Within LDA, the (110) surface plane of BaIrIn2 intermetallic (space group No. 63) (film 8.2 angstroms in thickness) is found to have a work function of 3.6 eV.
Within r²SCAN+rVV10, Co(Li) in ilmenite LiNbO3 (doped with 25% cobalt) is found to have a net spin moment of the cell of 2 μB and a largest spin moment on one atom of 2.049 μB.
A neutral Sc-on-Al antisite in Sc3RuAl2 (space group P4/mmm) (24-atom cell) was studied in HSE06, where its density of states within about 0.4 eV of the Fermi level equals 0.352 states/eV per atom.
Within LDA, Al(Ag)^0 in TiCoAgAl intermetallic (space group No. 99) (32-site supercell) is found to have a density of states within about 0.4 eV of the Fermi level of 0.879 states/eV per atom, a net spin moment of the cell of 0.000 μB and a largest spin moment on one atom of 0.000 μB.
V(Au)^0 (12-fold site) in Mg8Au3Bi2 intermetallic (space group No. 65) (26-site supercell) was studied in mBEEF (remark: doubtful), where its density of states within about 0.4 eV of the Fermi level equals 0.300 states/eV per atom.
Si(Sb) (site 4 of 6) in indium gallium aluminum antimonide (In2GaAl3Sb6) (space group No. 6) (1 of 24 replaced) was studied in r²SCAN+rVV10 (remark: doubtful), where its substitution energy equals 1.1 eV.
Ge5Si (space group No. 4) was studied in BLYP, where its hole mass (harmonic mean over directions) equals 0.260 m_e.
The (10-11) surface of hcp Ni (space group P63/mmc) (3.7 Å film) was studied in r²SCAN (remark: doubtful: it includes the strain energy of another functional's geometry), where its surface energy equals 2.2 J/m2. Measurements on Ni (Fm-3m) find a mean surface energy of 2.28 J/m².